Within r2SCAN ΔSCF on r2SCAN+rVV10 geometries, a Zn atom (bonded to 2 C, and to 2 Al of the surface) of intact adsorbed ZnMe2 on clean NiAl(110) surface (adsorbed at an areal density of 1.08/nm²) (remark: not checked against measurements; at best metastable, as a reacted form is lower) is found to have a core-level Zn 2p3/2 binding-energy shift (relative to Zn bonded to 2 C in gaseous ZnMe2, after adding the adsorbate-free surface's work function) of -2.67 eV, an initial-state part of the Zn 2p3/2 shift (relative to Zn bonded to 2 C in gaseous ZnMe2, after adding the adsorbate-free surface's work function) of 0.59 eV and a final-state (screening) part of the Zn 2p3/2 shift (relative to Zn bonded to 2 C in gaseous ZnMe2, after adding the adsorbate-free surface's work function) of -3.26 eV.